Simulation summary

Formula  Space group  Case  Method  Remark  Substitution energy [eV]
D019 Ti3In  -  aluminum atom occupying a titanium lattice site, sublattice concentration 1/18  MACE-MPA-0 (machine-learned potential)  -  -0.28
MgScPtCu  #216  gallium atom occupying a platinum lattice site, sublattice concentration 1/8  optB88-vdW  doubtful: it includes the strain energy of another functional's geometry  1.25
Sc3AsS2  #164  antimony atom occupying an arsenic lattice site, sublattice concentration 1/4  PET-OMat-S (machine-learned potential)  -  1.38
TiSe2O6  #146  bismuth atom occupying a titanium lattice site, sublattice concentration 1/4  rVV10  -  6.13
Sr4Zn2AlSi5  #187  gallium atom occupying a zinc lattice site, sublattice concentration 1/6  LDA  doubtful: it includes the strain energy of another functional's geometry  -0.64
BaMg2Ga6  #71  indium atom occupying a gallium lattice site (3-fold site), sublattice concentration 1/24  r2SCAN  -  0.48
ordered YCu2Ga0.5Al1.5  #115  silicon atom occupying a gallium lattice site, sublattice concentration 1/4  BEEF-vdW  doubtful: it includes the strain energy of another functional's geometry  -0.13
VMo2TaS8  #25  bismuth atom occupying a molybdenum lattice site (site 2 of 2), sublattice concentration 1/4  OFR2  doubtful: it includes the strain energy of another functional's geometry  5.09
Si6C5Ge  #6  boron atom occupying a carbon lattice site (site 3 of 5), sublattice concentration 1/10  PET-MAD-S 1.6 (machine-learned potential)  -  0.81
epsilon-Ti2N  P42/mnm  W substituting for Ti, 1 in 16  r²SCAN+SOC  -  1.68
α-Cu3V2O8  P-1  P substituting for O (site 2 of 4), 1 in 16  PBEsol  -  2.28
CoIn6  #123  gallium atom occupying an indium lattice site (site 1 of 3), sublattice concentration 1/24  r2SCAN  -  0.15
CaYAgCu  #216  lead atom occupying a silver lattice site, sublattice concentration 1/8  LDA  doubtful: it includes the strain energy of another functional's geometry  -0.70
C15 TaCr2  -  molybdenum atom occupying a chromium lattice site, sublattice concentration 1/16  LDA  doubtful: it includes the strain energy of another functional's geometry  0.44
Ti4SiN2  #63  oxygen atom occupying a nitrogen lattice site, sublattice concentration 1/12  r2SCAN  -  -1.42
As8Se3  #166  phosphorus atom occupying a selenium lattice site (6-fold site), sublattice concentration 1/12  PET-OMAD-S (machine-learned potential)  doubtful: it includes the strain energy of another functional's geometry  0.78
Ga5AlP4As2  #6  antimony atom occupying a phosphorus lattice site (site 1 of 4), sublattice concentration 1/8  r²SCAN+D3(BJ)  -  1.07
Ba2In2O5  Ima2  Si substituting for In (6-fold site), 1 in 8  PBEsol  -  -2.18
NaPbIrH6  F-43m  Pt substituting for Ir, 1 in 4  r2SCAN  -  1.48
CaGa2O4  Fd-3m  Na substituting for Ca, 1 in 4  PBEsol  -  4.62
2Ha-TaSe2  -  zirconium atom occupying a tantalum lattice site, sublattice concentration 1/8  r²SCAN+rVV10  -  -1.22
BaW2O6  C2/m  Mn substituting for W, 1 in 8  PBEsol  -  0.93
Zr3CoSi3  #12  tantalum atom occupying a zirconium lattice site (7-fold site), sublattice concentration 1/18  r2SCAN  -  1.14
stannite Cu2ZnGeS4  -  platinum atom occupying a zinc lattice site, sublattice concentration 1/4  r²SCAN+rVV10+SOC  doubtful: it includes the strain energy of another functional's geometry  2.47